Simulation summary

compound & symmetry & functional & result \\
\hline
RhSrZn$_{3}$ & P4/nmm, No. 129 & r²SCAN & closest Rh–Zn contact distance 2.45 Å; closest Sr–Zn contact distance 3.32 Å \\
Ni$_{7}$P$_{4}$Ti$_{3}$ & C2/m, No. 12 & r²SCAN & closest Ni–P contact distance 2.20 Å; closest Ti–P contact distance 2.60 Å \\
iron diselenide & Cmce, No. 64 & r²SCAN+rVV10 & closest Fe–Se contact distance 2.40 Å \\
C$_{30}$H$_{44}$N$_{2}$O$_{4}$ & P-1, No. 2 & r²SCAN+rVV10 & closest H–O contact distance 1.01 Å; closest C–H contact distance 1.08 Å; closest C–N contact distance 1.30 Å; closest C–O contact distance 1.34 Å; nearest-neighbour spacing d(C–C) 1.38 Å \\
CrLa$_{2}$O$_{2}$Se$_{2}$ & P-1, No. 2 & r²SCAN & closest Cr–O contact distance 2.00 Å; closest La–O contact distance 2.34 Å; closest Cr–Se contact distance 2.67 Å \\
Nb$_{3}$O$_{12}$Ta$_{2}$ & Pbcn, No. 60 & r²SCAN & closest Nb–O contact distance 1.84 Å; closest Ta–O contact distance 1.95 Å \\
CInTi$_{3}$ & Cmcm, No. 63 & r²SCAN & closest Ti–C contact distance 2.10 Å; closest Ti–In contact distance 2.85 Å \\
Ge$_{3}$Li$_{2}$Nd$_{2}$ & Cmcm, No. 63 & r²SCAN & nearest-neighbour spacing d(Ge–Ge) 2.49 Å; closest Li–Ge contact distance 2.58 Å; closest Li–Nd contact distance 3.12 Å; closest Nd–Ge contact distance 3.13 Å \\
Ni$_{5}$SiY$_{3}$ & Imma, No. 74 & r²SCAN & closest Ni–Si contact distance 2.29 Å; closest Y–Ni contact distance 2.74 Å \\
CCo$_{6}$Pa$_{2}$ & Fm-3m, No. 225 & r²SCAN & closest Co–C contact distance 1.92 Å; closest Pa–Co contact distance 2.71 Å \\
Ca$_{4}$PtSn$_{3}$ & Pmm2, No. 25 & r²SCAN & closest Pt–Sn contact distance 2.65 Å; nearest-neighbour spacing d(Sn–Sn) 2.89 Å; closest Ca–Pt contact distance 3.03 Å; closest Ca–Sn contact distance 3.16 Å \\
Sc2RuPt3Si4 & P-4m2 & r²SCAN & closest Pt–Si contact distance 2.35 Å; closest Ru–Si contact distance 2.39 Å; closest Sc–Si contact distance 3.06 Å \\
HgGeF5 & P-1 & r²SCAN+rVV10 & closest Ge–F contact distance 1.75 Å; closest Hg–F contact distance 2.25 Å \\
F$_{6}$SbTlZn & P3, No. 143 & r²SCAN & closest Zn–F contact distance 1.97 Å; closest Sb–F contact distance 2.05 Å; closest Tl–F contact distance 2.65 Å \\
Tl$_{3}$PrNd$_{2}$Se$_{6}$ & No. 12 & r²SCAN+rVV10 & closest Nd–Se contact distance 2.96 Å; closest Pr–Se contact distance 2.98 Å; closest Tl–Se contact distance 3.30 Å \\
C20H15AuN2Sn & C2/c & r²SCAN+rVV10 & closest H–C contact distance 1.08 Å; closest N–C contact distance 1.16 Å; nearest-neighbour spacing d(C–C) 1.39 Å; closest Au–C contact distance 1.97 Å; closest Sn–C contact distance 2.13 Å \\
C$_{2}$CoLi$_{6}$NiO$_{14}$P$_{2}$ & Pm, No. 6 & r²SCAN+U & closest C–O contact distance 1.28 Å; closest P–O contact distance 1.52 Å; closest Li–O contact distance 1.88 Å; closest Ni–O contact distance 2.00 Å; closest Co–O contact distance 2.01 Å \\
GdI$_{2}$S$_{2}$Sc & Pmm2, No. 25 & r²SCAN+rVV10 & closest Sc–S contact distance 2.59 Å; closest Gd–S contact distance 2.67 Å; closest Sc–I contact distance 2.90 Å; closest Gd–I contact distance 3.04 Å \\
CoO$_{4}$Te & P2$_{1}$/c, No. 14 & r²SCAN+U & closest Te–O contact distance 1.87 Å; closest Co–O contact distance 2.07 Å \\
NiCuZn & Imm2 & r²SCAN & closest Cu–Zn contact distance 2.51 Å; closest Ni–Zn contact distance 2.51 Å \\
CsF$_{9}$V$_{3}$ & P6/mmm, No. 191 & r²SCAN+U & closest V–F contact distance 1.96 Å; closest Cs–F contact distance 3.30 Å \\
CuInY$_{4}$ & P2$_{1}$/m, No. 11 & r²SCAN & closest Y–Cu contact distance 2.71 Å; closest Y–In contact distance 3.16 Å \\
K$_{3}$Pa$_{2}$PuTe$_{6}$ & C2/m, No. 12 & r²SCAN+rVV10 & closest Pa–Te contact distance 3.13 Å; closest Pu–Te contact distance 3.18 Å; closest K–Te contact distance 3.45 Å \\
Ca$_{2}$N$_{3}$Pa & Immm, No. 71 & r²SCAN & closest Pa–N contact distance 2.31 Å; closest Ca–N contact distance 2.44 Å \\
Ge$_{2}$O$_{12}$STa$_{2}$ & Cc, No. 9 & r²SCAN & closest S–O contact distance 1.45 Å; closest Ge–O contact distance 1.72 Å; closest Ta–O contact distance 1.86 Å \\
Sr$_{2}$Mn$_{2}$CmO$_{7}$ & I4mm, No. 107 & r²SCAN+U & closest Mn–O contact distance 1.89 Å; closest curium–oxygen separation 2.30 Å; closest Sr–O contact distance 2.42 Å \\
H$_{4}$KNO & C2/m, No. 12 & r²SCAN+rVV10 & closest O–H contact distance 0.97 Å; closest N–H contact distance 1.02 Å; closest K–O contact distance 2.65 Å \\
K$_{2}$Mg$_{3}$S$_{4}$ & P2/c, No. 13 & r²SCAN+rVV10 & closest Mg–S contact distance 2.41 Å; closest K–S contact distance 3.29 Å \\
La$_{3}$Li$_{2}$Pb$_{4}$ & C2/m, No. 12 & r²SCAN & closest Li–Pb contact distance 2.76 Å; closest Li–La contact distance 3.24 Å; closest La–Pb contact distance 3.36 Å \\
Au$_{3}$Sc$_{2}$Zr & P2/m, No. 10 & r²SCAN & closest Sc–Au contact distance 2.86 Å; closest Zr–Au contact distance 2.97 Å \\
C$_{20}$H$_{15}$BrN$_{2}$OS & P-1, No. 2 & r²SCAN+rVV10 & closest C–Br contact distance 1.89 Å \\
K2LiTe2 & C2/m & r²SCAN+rVV10 & closest Li–Te contact distance 2.72 Å; nearest-neighbour spacing d(Te–Te) 2.85 Å; closest K–Te contact distance 3.36 Å; closest K–Li contact distance 3.53 Å \\